We ran DFT-r2SCAN on RaMgSi [P4/nmm] and found that its colour parameter L* is 76, its CIELAB a* (+ red, − green) is -2, its b* is 2 and its CIELAB chroma C* is 2.